DFT results

Within ωB97M-V/SMD//B3LYP-D4, TS3 for In–As cleavage by HBr in the InAs cluster model In(OH)$_{2}$(H$_{2}$O)-AsH$_{2}$ in aqueous solution (3 further explicit waters, etchant at 1 mol/L, its parts already together, a path on which the metal first binds the new group; at this point: In-As breaks) is found to have a In-As Wiberg bond order (bond to the leaving group) of 0.14 and an intrinsic atomic orbital charge on the leaving As of 0.15 e.